First-principles data

transition-state theory on r2SCAN+rVV10 predicts that HfCl4 adsorbed on a full inhibitor layer of phenylphosphonic acid (bound by PhPO3H2 + OH* → PC6H5O3* + H* + H2O; 3.3 per nm²) on a-HfO2 (6.7 OH/nm²) (1.19 nm² cell, gas at 10 Pa) (remark: not checked against measurements; it binds more strongly between the inhibitors; one patch of a glass that a learned potential made; rates may be too high at low temperature; with estimated vibrations) has a log10 of the equilibrium fractional coverage by the intact molecule, ignoring reactions (250 °C) of -4.2. transition-state theory on optB88-vdW//r2SCAN+rVV10 predicts that MoCl5 adsorbed on a full inhibitor layer of CF3C2H4SH (bound by CF3C2H4SH → C3H4SF3* + ½ H2; 5.6 per nm²), less one molecule per cell, on TiN(100) (clean surface) (1.78 nm² cell, gas at 10 Pa) (remark: not checked against measurements; its electronic state is in doubt; with estimated vibrations) has a log10 of the equilibrium fractional coverage by the intact molecule, ignoring reactions (400 °C) of -9.2. transition-state theory on rev-vdW-DF2//r2SCAN+rVV10 gives TaCl5 adsorbed on a full inhibitor layer of (dimethylamino)trimethylsilane (bound by SiMe3(NMe2) → SiC5H14N* + ½ H2; 1.9 per nm²), less one molecule per cell, on clean (0001) facet of Ru (1.57 nm² cell, gas at 10 Pa) (remark: not checked against measurements; with estimated vibrations) a log10 of the equilibrium fractional coverage by the intact molecule, ignoring reactions (400 °C) of 0.0. transition-state theory on ωB97M-V//r2SCAN+rVV10 gives MoO2Cl2 adsorbed on a full inhibitor layer of octylphosphonic acid (bound by OctPO3H2 + OH* → PC8H18O3* + H2O; 4.1 per nm²) on a-SiO2 (4.1 OH/nm²) (1.45 nm² cell, gas at 10 Pa) (remark: not checked against measurements; one patch of a glass that a learned potential made; the slab has a lower form; with estimated vibrations) a log10 of the equilibrium fractional coverage by the intact molecule, ignoring reactions (400 °C) of -9.2. transition-state theory on r2SCAN+rVV10 gives bis(ethylcyclopentadienyl)ruthenium adsorbed on a full inhibitor layer of thiophene (bound by thiophene → C4H3S* + ½ H2; 4.7 per nm²) on bare Cu(111) (1.48 nm² cell, gas at 10 Pa) (remark: not checked against measurements; with estimated vibrations) a log10 of the equilibrium fractional coverage by the intact molecule, ignoring reactions (250 °C) of -7.1.